Calculated properties

When ZrH2Cl3 (P63/mmc) is calculated with r²SCAN+rVV10, the local magnetic moment on Zr is 0.06 μB.